K₂NiH₄ [I4/mmm, #139] was studied in mTASK (remark: doubtful), where its m_e* equals 1.48 m₀.
Within OFR2, MnS₆F₂ [C2/m, #12] is found to have a m_e* of 0.87 m₀.
Within GGA-PBEsol, PtS [P4₂/mmc, #131] ((001) biaxial strain, ε = -0.75%) is found to have a m_e* of 1.12 m₀.
GaAl₄P₂As₃ [I4̄m2, #119] was studied in SG4 (remark: doubtful), where its m_e* equals 0.31 m₀.
Within DFT-LDA, wurtzite ZnTe [P63mc] (-1% uniaxial strain along [11-20]) is found to have a m_e* of 0.08 m₀. As measured, unstrained ZnTe (cubic (Td), F-43m) has an electron mass of 0.12 m_e (single crystal).
LiNb₁₃O₃₃ [C2/m, #12] (applied [100]–[010] shear of +1.5%) was studied in r2SCAN+D3(BJ) (remark: doubtful: the cells may differ in a second way, such as a distortion that only some of them made, so their differences needn't come from the stated change), where its m_e* equals 0.88 m₀.
Within DFT-LDA, TaNbI6Br2 [C2] (+1.5% uniaxial strain along [010]) is found to have a m_e* of 1.64 m₀.
BaMg2As2O8 [R-3] was studied in TASK, where its m_e* equals 0.57 m₀.
C₆H₄S₄ [P2₁/c, #14] (P = 6 GPa) was studied in rVV10, where its m_e* equals 1.04 m₀.
ZrW₂Se₈ [P3̄m1, #164] was studied in DFT-LDA (remark: doubtful), where its m_e* equals 0.60 m₀.
As₂SSe₂ [C2/m, #12] (P = 1 GPa) was studied in rMS-RPBEl, where its m_e* equals 0.15 m₀.
Within r2SCAN+D3(BJ)-ATM+SOC, BaSr₂Mg₃O₆ [C2, #5] (applied [100]–[010] shear of +3%) is found to have a m_e* of 0.43 m₀.
C₁₄H₆Mn₂O₆ [P1̄, #2] was studied in LDA+U (remark: doubtful), where its m_e* equals 5.92 m₀.
Within GGA-PBEsol, KSrSiO₃F [P6̄m2, #187] is found to have a m_e* of 0.57 m₀.
Within GGA-PBEsol, Bi₃SbTe₃ [P2₁/m, #11] (remark: doubtful: the gap is so narrow that the bands may be inverted) is found to have a m_e* of 0.08 m₀.
Within DFT-LDA, Ca₃Ti₂O₇ [Imm2, #44] is found to have a m_e* of 1.04 m₀.
C₅H₈BrIN₂OSe [P1̄, #2] was studied in r2SCAN+D3(BJ) (remark: doubtful), where its m_e* equals 3.25 m₀.
Within mBJ, Sn₂TiPbO₆ [P4mm, #99] is found to have a m_e* of 0.64 m₀.
Within HSE06+D3(BJ), C₆H₁₁NO₂ [P1̄, #2] (uniaxial strain ∥ [010]: +1%) (remark: doubtful: a label or description may not fit the structure that was computed) is found to have a m_e* of 2.07 m₀.
GeSi5 [C222] (+3% biaxial strain in the (001) plane, other dimensions held) was studied in HSE06 hybrid DFT, where its m_e* equals 0.26 m₀.
Within DFT-LDA, KTlMnSnI₆ [R3, #146] is found to have a m_e* of 0.64 m₀.
Ba₄PbO₅ [I4/m, #87] was studied in BLYP (remark: doubtful), where its m_e* equals 0.62 m₀.
CsAuBr₂ [P4/nmm, #129] was studied in GGA-PBEsol, where its m_e* equals 0.19 m₀.
Within GLLB-SC, n-butane (C₄H₁₀) (P = 2 GPa) (remark: doubtful) is found to have a m_e* of 1.75 m₀.